First-principles data

Au₄Sr₃Sb₂ [No. 12] was studied in r²SCAN+rVV10, where its G-modulus equals 28.2 GPa, its E equals 73.0 GPa, its lateral contraction ratio ν equals 0.29, its crystallographic density Dx equals 8.95 g cm⁻³, its incompressibility K equals 53.7 GPa and its universal elastic anisotropy index equals 0.46.